{"compound": "tetragonal NiPO₄", "space_group": "I4₁md", "method": "r²SCAN", "formation enthalpy [eV atom⁻¹]": -1.6}
{"compound": "cubic Sr₆N₂BiSb", "space_group": "Fm3̄m", "method": "GGA-PBEsol", "formation enthalpy [eV atom⁻¹]": -1.0}
{"compound": "triclinic Rb₅K₃Th₂Se₈", "space_group": "P1", "method": "GGA-PBEsol", "formation enthalpy [eV atom⁻¹]": -1.3}
{"compound": "tetragonal Rh₃BSn", "space_group": "P4/mbm", "method": "r²SCAN", "formation enthalpy [eV atom⁻¹]": -0.5}
{"compound": "orthorhombic AgGaSO", "space_group": "I2₁2₁2₁", "method": "SevenNet-l3i5 (machine-learned potential)", "formation enthalpy [eV atom⁻¹]": -0.8}
{"compound": "orthorhombic Hf₃TiO₈", "space_group": "Immm", "method": "GGA-PBEsol", "formation enthalpy [eV atom⁻¹]": -3.4}
{"compound": "tetragonal Cs₃Ag₂Cl₃Br₂", "space_group": "I4/mmm", "method": "r²SCAN", "formation enthalpy [eV atom⁻¹]": -1.6}
{"compound": "monoclinic K₂NaH₃Cl₆", "space_group": "C2/m", "method": "HSE06", "formation enthalpy [eV atom⁻¹]": -1.3}
{"compound": "orthorhombic AlGa₃N₂PSb", "space_group": "Imm2", "method": "GGA-PBEsol", "formation enthalpy [eV atom⁻¹]": -0.2}
{"compound": "orthorhombic MgGeSbAs", "space_group": "I2₁2₁2₁", "method": "PET-OMat-S+D3(BJ) (machine-learned potential)", "formation enthalpy [eV atom⁻¹]": -0.1}
{"compound": "TaW3Mo4", "space_group": "Immm", "method": "r²SCAN", "formation enthalpy [eV atom⁻¹]": -0.1}
{"compound": "tetragonal SrPd₂GaSn", "space_group": "P4/nmm", "method": "PET-MAD-S 1.6 (machine-learned potential)", "formation enthalpy [eV atom⁻¹]": -0.8}
{"compound": "cubic LiNbIrAl", "space_group": "F4̄3m", "method": "MACE-MPA-0+D3(BJ) (machine-learned potential)", "formation enthalpy [eV atom⁻¹]": -0.6}
{"compound": "tetragonal RbCuCl₃", "space_group": "I4/mmm", "method": "GGA-PBEsol", "formation enthalpy [eV atom⁻¹]": -1.2}
{"compound": "monoclinic HfZrTaS₆", "space_group": "Cm", "system": "isolated sheet, layer count 1", "method": "LDA", "remark": "doubtful: it includes the strain energy of another functional's geometry", "formation enthalpy [eV atom⁻¹]": -1.5}
{"compound": "orthorhombic YNbN₂", "space_group": "Pnma", "method": "AM05", "remark": "doubtful: it includes the strain energy of another functional's geometry", "formation enthalpy [eV atom⁻¹]": -1.7}
{"compound": "MgZn2Te3", "space_group": "C2221", "method": "HSE06", "formation enthalpy [eV atom⁻¹]": -0.7}
{"compound": "hexagonal Zn₃S₂Te", "space_group": "P6₃mc", "method": "GGA-PBEsol", "formation enthalpy [eV atom⁻¹]": -0.6}
{"compound": "orthorhombic Mo₃Ga₄", "space_group": "Immm", "method": "LDA", "remark": "doubtful: it includes the strain energy of another functional's geometry", "formation enthalpy [eV atom⁻¹]": 0.0}
{"compound": "monoclinic Na₅GaGe₂", "space_group": "P2₁/m", "method": "WC", "remark": "doubtful: it includes the strain energy of another functional's geometry", "formation enthalpy [eV atom⁻¹]": -0.1}
{"compound": "ZrSnSe4", "space_group": "Imm2", "method": "OFR2", "remark": "doubtful: it includes the strain energy of another functional's geometry", "formation enthalpy [eV atom⁻¹]": -0.9}
{"compound": "rhombohedral BaPdNiGa", "space_group": "R3m", "method": "MACE-MPA-0 (machine-learned potential)", "formation enthalpy [eV atom⁻¹]": -0.5}
{"compound": "rhombohedral Zr₃TaTe₈", "space_group": "R3̄m", "system": "isolated sheet, layer count 1", "method": "rVV10", "formation enthalpy [eV atom⁻¹]": -0.6}
{"compound": "monoclinic CsZnBr₃", "space_group": "C2/m", "method": "PET-MAD-S 1.6 (machine-learned potential)", "formation enthalpy [eV atom⁻¹]": -1.6}